DFT results

NbAl5 (P6322) by r²SCAN → net magnetization 0.0 Bohr magnetons per atom